{"compound": "non-crystalline In-Ga oxide of metal composition In:Ga = 1:5", "system": "O atom (bonded to 2 Ga; to 3 Ga without the defect; 1.61 Å from the defect) at interstitial H (charge -1; as a hydroxyl; nearest metals Ga at 2.4 Å, Ga at 2.4 Å, In at 2.5 Å, In at 2.6 Å and Ga at 3.0 Å)", "method": "r2SCAN", "remark": "such values missed their lab check; a learned potential made the glass; metals trap two of the electrons, and in HSE06 such forms are almost never as stable as charge +1", "C_Q(¹⁷O) [MHz]": -4.48, "electric field gradient asymmetry parameter": 0.76}
{"compound": "non-crystalline In-Ga oxide of metal composition In:Ga = 3:1", "system": "O atom (bonded to 1 In and 2 Ga at 1.83 to 2.22 Å), pristine, quenched model 1", "method": "HSE06 on r2SCAN geometries", "remark": "such values missed their lab check; a learned potential made the glass", "C_Q(¹⁷O) [MHz]": 6.49}
{"compound": "low-density non-crystalline InGaZnO₄ (mass density 5.24 g/cm³)", "system": "O atom (bonded to 1 In, 1 Ga and 1 Zn; 3.39 Å from the defect) at an O vacancy (charge 0; the missing O was bonded to 1 In and 2 Zn; nearest metals Zn at 1.6 Å, In at 1.8 Å, Zn at 2.1 Å, Zn at 3.8 Å and In at 4.0 Å)", "method": "r2SCAN", "remark": "such values missed their lab check; a learned potential made the glass", "C_Q(¹⁷O) [MHz]": 4.87, "electric field gradient asymmetry parameter": 0.73}
{"compound": "amorphous 1:1:2 indium-gallium-zinc oxide", "system": "O atom (bonded to 3 In; 2.88 Å from the defect) at interstitial H (charge -1; as H on metal; nearest metals Zn at 1.7 Å, In at 1.9 Å, Zn at 3.2 Å, Ga at 3.3 Å and Ga at 3.3 Å)", "method": "r2SCAN", "remark": "such values missed their lab check; a learned potential made the glass; usually not the lowest form at this charge", "C_Q(¹⁷O) [MHz]": 6.12, "electric field gradient asymmetry parameter": 0.19}
{"compound": "amorphous In-Ga-Zn oxide (In:Ga:Zn = 4:1:1)", "system": "O atom (bonded to 2 In and 2 Zn at 1.91 to 2.28 Å), defect-free, quenched sample 4", "method": "LAK on r2SCAN geometries", "remark": "such values missed their lab check; a learned potential made the glass", "C_Q(¹⁷O) [MHz]": 1.97}
{"compound": "amorphous In-Ga-Zn oxide (In:Ga:Zn = 1:2:1)", "system": "O atom (bonded to 1 In and 3 Ga; 3.73 Å from the defect) at an O vacancy (charge 0; the missing O was bonded to 1 In and 2 Ga; nearest metals In at 1.6 Å, Ga at 1.7 Å, Ga at 2.1 Å, Ga at 3.5 Å and Ga at 3.7 Å)", "method": "HSE06 on r2SCAN geometries", "remark": "such values missed their lab check; a learned potential made the glass", "C_Q(¹⁷O) [MHz]": -2.61}
{"compound": "non-crystalline Ga-Zn oxide of metal composition Ga:Zn = 1:1", "system": "O atom (bonded to 3 Ga; 2.86 Å from the defect) at interstitial H (charge +1; as a hydroxyl; nearest metals Ga at 2.2 Å, Zn at 2.4 Å, Zn at 2.5 Å, Zn at 2.6 Å and Ga at 2.7 Å)", "method": "HSE06 on r2SCAN geometries", "remark": "such values missed their lab check; a learned potential made the glass", "C_Q(¹⁷O) [MHz]": 5.05}
{"compound": "non-crystalline In-Zn oxide of metal composition In:Zn = 2:1", "system": "O atom (bonded to 2 In and 2 Zn at 2.00 to 2.19 Å), pristine, quenched model 1", "method": "HSE06 on r2SCAN geometries", "remark": "such values missed their lab check; a learned potential made the glass", "C_Q(¹⁷O) [MHz]": -2.80}
{"compound": "amorphous In-Ga-Zn oxide (In:Ga:Zn = 1:3:2)", "system": "O atom (bonded to 2 In, 1 Ga and 1 Zn at 1.91 to 2.25 Å), defect-free, quenched sample 5", "method": "LAK on r2SCAN geometries", "remark": "such values missed their lab check; a learned potential made the glass", "C_Q(¹⁷O) [MHz]": -2.69}
{"compound": "non-crystalline In-Zn oxide of metal composition In:Zn = 1:2", "system": "O atom (bonded to 3 In; 1.83 Å from the defect) at interstitial H (charge +1; as a hydroxyl; nearest metals Zn at 2.5 Å, Zn at 2.5 Å, In at 2.7 Å, In at 2.9 Å and Zn at 3.1 Å)", "method": "LAK on r2SCAN geometries", "remark": "such values missed their lab check; a learned potential made the glass; includes a lasting rearrangement of the glass", "C_Q(¹⁷O) [MHz]": 2.65}
{"compound": "amorphous In-Zn oxide (In:Zn = 5:1)", "system": "O atom (bonded to 3 In; 2.67 Å from the defect) at interstitial H (charge -1; as H on metal; nearest metals In at 1.9 Å, In at 2.0 Å, In at 2.2 Å, In at 3.2 Å and Zn at 3.3 Å)", "method": "LAK on r2SCAN geometries", "remark": "such values missed their lab check; a learned potential made the glass; usually not the lowest form at this charge", "C_Q(¹⁷O) [MHz]": 4.56}
{"compound": "amorphous In-Ga-Zn oxide (In:Ga:Zn = 3:1:2)", "system": "O atom (bonded to 3 In and 1 Zn; 3.58 Å from the defect) at an O vacancy holding one H (charge -1; as H on metal; the missing O was bonded to 3 In and 1 Zn; nearest metals Zn at 1.7 Å, In at 2.1 Å, In at 2.4 Å, In at 2.5 Å and In at 3.5 Å)", "method": "r2SCAN", "remark": "such values missed their lab check; a learned potential made the glass; it may ionize in a larger cell; metals trap two of the electrons, and in HSE06 such forms are almost never as stable as charge +1; the sign means little, as η is near 1", "C_Q(¹⁷O) [MHz]": -1.19, "electric field gradient asymmetry parameter": 0.99}
{"compound": "amorphous 2:1:1 indium-gallium-zinc oxide", "system": "O atom (bonded to 1 Ga and 2 Zn; 3.63 Å from the defect) at interstitial H (charge -1; as H on metal; nearest metals Ga at 1.7 Å, Ga at 1.7 Å, Ga at 2.8 Å, Ga at 3.1 Å and Zn at 3.3 Å)", "method": "HSE06 on r2SCAN geometries", "remark": "such values missed their lab check; a learned potential made the glass; usually not the lowest form at this charge", "C_Q(¹⁷O) [MHz]": 5.72}
{"compound": "non-crystalline Ga-Zn oxide of metal composition Ga:Zn = 1:5", "system": "O atom (bonded to 3 Zn; 3.45 Å from the defect) at an O vacancy (charge 0; the missing O was bonded to 4 Zn; nearest metals Zn at 1.5 Å, Zn at 1.6 Å, Zn at 2.3 Å, Zn at 2.4 Å and Zn at 3.6 Å)", "method": "r2SCAN", "remark": "such values missed their lab check; a learned potential made the glass", "C_Q(¹⁷O) [MHz]": 3.32, "electric field gradient asymmetry parameter": 0.06}
{"compound": "amorphous 2:1:3 indium-gallium-zinc oxide", "system": "O atom (bonded to 1 Ga and 3 Zn; 3.96 Å from the defect) at an O vacancy (charge +2; the missing O was bonded to 1 In and 2 Zn; nearest metals Zn at 2.2 Å, Zn at 2.3 Å, In at 2.4 Å, Zn at 3.1 Å and In at 3.1 Å)", "method": "HSE06 on r2SCAN geometries", "remark": "such values missed their lab check; a learned potential made the glass", "C_Q(¹⁷O) [MHz]": -3.84}
{"compound": "amorphous 3:1:1 indium-gallium-zinc oxide", "system": "O atom (bonded to 4 In at 2.20 to 2.26 Å), pristine, quenched model 1", "method": "r2SCAN", "remark": "such values missed their lab check; a learned potential made the glass", "C_Q(¹⁷O) [MHz]": 2.45, "electric field gradient asymmetry parameter": 0.46}
{"compound": "amorphous 1:3:6 indium-gallium-zinc oxide", "system": "O atom (bonded to 1 Ga and 2 Zn; 2.86 Å from the defect) at an O vacancy holding one H (charge +1; as H on metal; the missing O was bonded to 1 In and 2 Zn; nearest metals Zn at 1.9 Å, In at 2.1 Å, Zn at 2.4 Å, Zn at 3.0 Å and Zn at 3.0 Å)", "method": "LAK on r2SCAN geometries", "remark": "such values missed their lab check; a learned potential made the glass", "C_Q(¹⁷O) [MHz]": 4.44}
{"compound": "amorphous In-Zn oxide (In:Zn = 1:1)", "system": "O atom (bonded to 3 In and 1 Zn; 3.34 Å from the defect) at an O vacancy holding one H (charge +1; as H on metal; the missing O was bonded to 1 In and 3 Zn; nearest metals Zn at 1.7 Å, In at 2.2 Å, Zn at 2.4 Å, Zn at 2.5 Å and In at 3.3 Å)", "method": "LAK on r2SCAN geometries", "remark": "such values missed their lab check; a learned potential made the glass", "C_Q(¹⁷O) [MHz]": -2.54}
{"compound": "glassy In₂O₃", "system": "O atom (bonded to 3 In; to 4 In without the defect; 1.82 Å from the defect) at interstitial H (charge -1; as a hydroxyl; nearest metals In at 2.6 Å, In at 2.7 Å, In at 2.8 Å, In at 2.9 Å and In at 3.0 Å)", "method": "r2SCAN", "remark": "such values missed their lab check; a learned potential made the glass; metals trap two of the electrons, and in HSE06 such forms are almost never as stable as charge +1; includes a lasting rearrangement of the glass", "C_Q(¹⁷O) [MHz]": -2.53, "electric field gradient asymmetry parameter": 0.74}
{"compound": "glassy Ga₂O₃", "system": "O atom (bonded to 3 Ga; 2.74 Å from the defect) at interstitial H (charge +1; as a hydroxyl; nearest metals Ga at 2.4 Å, Ga at 2.6 Å, Ga at 2.6 Å, Ga at 3.1 Å and Ga at 3.4 Å)", "method": "HSE06 on r2SCAN geometries", "remark": "such values missed their lab check; a learned potential made the glass; includes a lasting rearrangement of the glass", "C_Q(¹⁷O) [MHz]": 5.03}
{"compound": "non-crystalline Ga-Zn oxide of metal composition Ga:Zn = 5:1", "system": "O atom (bonded to 3 Ga; 2.80 Å from the defect) at interstitial H (charge -1; as a hydroxyl; nearest metals Ga at 2.4 Å, Ga at 2.4 Å, Zn at 2.9 Å, Ga at 2.9 Å and Ga at 3.3 Å)", "method": "LAK on r2SCAN geometries", "remark": "such values missed their lab check; a learned potential made the glass; metals trap two of the electrons, and in HSE06 such forms are almost never as stable as charge +1", "C_Q(¹⁷O) [MHz]": 4.45}
{"compound": "amorphous 4:2:3 indium-gallium-zinc oxide", "system": "O atom (bonded to 2 In and 1 Zn; 2.88 Å from the defect) at interstitial H (charge -1; as a hydroxyl; nearest metals Ga at 2.4 Å, Zn at 2.5 Å, Ga at 2.8 Å, Ga at 2.9 Å and In at 3.0 Å)", "method": "r2SCAN", "remark": "such values missed their lab check; a learned potential made the glass; it may ionize in a larger cell; metals trap two of the electrons, and in HSE06 such forms are almost never as stable as charge +1; includes a lasting rearrangement of the glass", "C_Q(¹⁷O) [MHz]": 5.80, "electric field gradient asymmetry parameter": 0.78}
{"compound": "non-crystalline In-Zn oxide of metal composition In:Zn = 1:3", "system": "O atom (bonded to 1 In and 3 Zn; 3.91 Å from the defect) at interstitial H (charge -1; as H on metal; nearest metals Zn at 1.8 Å, Zn at 1.9 Å, In at 2.1 Å, Zn at 2.9 Å and Zn at 3.0 Å)", "method": "r2SCAN", "remark": "such values missed their lab check; a learned potential made the glass; usually not the lowest form at this charge", "C_Q(¹⁷O) [MHz]": 3.49, "electric field gradient asymmetry parameter": 0.82}